First-principles data

AM05 run on tetragonal GeO2, +3.6% shear strain between [001] and [100] finished: lowest optical phonon at the zone centre (negative if imaginary) = 98.86 cm⁻¹
DFT-LDA run on Ag2PbCdCl6 in R3 finished: lowest optical phonon at the zone centre (negative if imaginary) = 37.44 cm⁻¹
r2SCAN meta-GGA run on tetragonal V-Al compound V2Al in I4/mmm, No. 139 finished: lowest optical phonon at the zone centre (negative if imaginary) = 275.6 cm⁻¹
PET-MAD-S 1.6 (machine-learned potential) run on rhombohedral Hf3O (hafnium oxide) in R-3c, No. 167 finished: lowest optical phonon at the zone centre (negative if imaginary) = 85.86 cm⁻¹
r2SCAN meta-GGA run on LuVO4 in Cmcm finished: lowest optical phonon at the zone centre (negative if imaginary) = 71.34 cm⁻¹, mean electronic relative permittivity = 3.772, long-wavelength refractive index (mean over directions) = 1.942
GGA-PBEsol run on tetragonal Ag2CdPbO4 (silver cadmium lead oxide) in I-42m, No. 121 finished: lowest optical phonon at the zone centre (negative if imaginary) = 19.23 cm⁻¹
r2SCAN meta-GGA run on tetragonal CuGeP2 in I-42d, No. 122 finished: lowest optical phonon at the zone centre (negative if imaginary) = 107.0 cm⁻¹
MACE-MPA-0 (machine-learned potential) run on rhombohedral Hg7S5SeTe in R3m, No. 160 finished: lowest optical phonon at the zone centre (negative if imaginary) = -130.0 cm⁻¹